tetragonal VNi₂Ag (space group P4/mmm), on the lattice of VPd2Ag | PET-OMat-S (machine-learned potential) | lowest optical phonon frequency at Γ (imaginary shown as negative) 52.80 1/cm
rhombohedral ZnHfS₃ (space group R3̄c) | MACE-MPA-0 (machine-learned potential) | enthalpy of formation -1.08 eV/atom
Sr2Sc (space group R-3m) | r2SCAN+SOC | volume per atom 42.3 Å3/atom
tetragonal Ga₃B₂Bi₅ (space group I4̄m2) | r2SCAN | theoretical bandgap 0.00 eV
Cu3Zn (space group I4/mmm) | vdW-DF3-opt2 | volume per atom 11.9 Å3/atom
cubic TaNb₆In (space group Pm3̄) | PBEsol | volume per atom 18.0 Å3/atom
monoclinic Cs₂RbKCl₃F (space group Pm) | r2SCAN | mean separation ⟨d⟩ between fluorine and its 6 closest neighbors 3.140 Å | mean separation ⟨d⟩ between chlorine and its 6 closest neighbors 3.333 Å
rhombohedral La₆BiSe₁₂ (space group R3̄) | r2SCAN | ρ_calc 5.535 g/cm3 | mean nearest-neighbour distance 2.895 Å | lattice parameter along the a axis 12.81 Å | cell parameter along the c axis 12.61 Å | average first-shell bond length around the Se site 2.936 Å
orthorhombic MnFe₃Al₆ (space group Amm2) | PET-OMat-S (machine-learned potential) | Γ-point frequency of the computational cell's topmost phonon branch 401.0 1/cm | ΔH_mix relative to Fe₂Al₃ (I4/mmm) and Mn₂Al₃ (I4/mmm) 10.10 meV/atom
tetragonal Ba₂MgS₂Br₂ (space group I4/mmm), +2% biaxial strain in the (100) plane | r2SCAN | static k value 16.0
alpha-GeTe, +1% uniaxial strain along [11-20] | WC | strain energy Es 0.577 meV/atom | σ_uniaxial (tensile > 0) 0.772 GPa
Hg6S5Se (space group C2/m) | r2SCAN | lowest optical phonon frequency at Γ (imaginary shown as negative) -144.0 1/cm